Computed values

crystal & symmetry & functional & result & measured \\
\hline
HgBeTe₂ & I4̄2d & r²SCAN+rVV10 shifted to the HSE06 gap & ordinary index n$_o$ at 589 nm (E ⊥ c) 3.65; real part of the refractive index for E ∥ c at 589 nm 3.39 & - \\
huntite (CaMg$_3$C$_4$O$_{12}$) & - & r²SCAN shifted to the HSE06 gap & ordinary index n$_o$ at 589 nm (E ⊥ c) 1.70; real part of the refractive index for E ∥ c at 589 nm 1.52 & refractive index = 1.622 (huntite, at 589 nm, in the basal plane), refractive index = 1.615 (huntite, at 589 nm, along c) \\
M-terbium tantalate & - & r²SCAN shifted to the HSE06 gap & refractive index at 589 nm in a direction 54° from the a axis 2.04; RI at 589 nm (along b) 2.04; 589 nm refractive index for polarization 14° off the c-axis 2.14 & - \\
PbIn2UCl8 & P2/m & r²SCAN+rVV10 shifted to the HSE06 gap & 589 nm refractive index for polarization 27° off the c-axis 1.93; RI at 589 nm (along b) 2.05; refractive index at 589 nm in a direction 39° from the a axis 2.18 & - \\
BeCuRbSe$_2$ & Cmme, #67 & r²SCAN shifted to the HSE06 gap & a-axis refractive index at 589 nm 2.41; RI at 589 nm (along b) 2.16; real part of the refractive index for E ∥ c at 589 nm 2.36 & - \\
Bi$_2$YCs$_3$S$_6$ & C2/m, #12 & r²SCAN shifted to the HSE06 gap with spin–orbit coupling & refractive index along c* at a wavelength of 589 nm 2.73; RI at 589 nm (along b) 3.09; a-axis refractive index at 589 nm 3.09 & - \\
HfBa$_2$O$_2$S$_2$ & I4/mmm, #139 & r²SCAN shifted to the HSE06 gap & ordinary index n$_o$ at 589 nm (E ⊥ c) 2.25; real part of the refractive index for E ∥ c at 589 nm 2.36 & - \\
ScSrSi$_4$N$_7$ & P6$_3$mc, #186 & r²SCAN shifted to the HSE06 gap & ordinary index n$_o$ at 589 nm (E ⊥ c) 2.19; real part of the refractive index for E ∥ c at 589 nm 2.20 & - \\
CuBiGe$_2$S$_6$ & C2/c, #15 & r²SCAN shifted to the HSE06 gap & refractive index at 589 nm in a direction 30° from the a axis 3.43; 589 nm refractive index for polarization 10° off the c-axis 3.57; RI at 589 nm (along b) 3.72 & - \\
Ag2As2O7 & C2/c & r²SCAN shifted to the HSE06 gap & refractive index at 589 nm nearly normal to the bc plane 1.83; 589 nm refractive index for polarization 3° off the c-axis 4.05; RI at 589 nm (along b) 5.22 & - \\
MoLaN$_3$ & Pm, #6 & r²SCAN shifted to the HSE06 gap & 589 nm refractive index for polarization 24° off the c-axis 3.29; refractive index at 589 nm in a direction 29° from the a axis 3.86; RI at 589 nm (along b) 4.23 & - \\
MgKRbCl$_4$ & I4mm, #107 & r²SCAN+rVV10 shifted to the HSE06 gap & ordinary index n$_o$ at 589 nm (E ⊥ c) 1.63; real part of the refractive index for E ∥ c at 589 nm 1.64 & - \\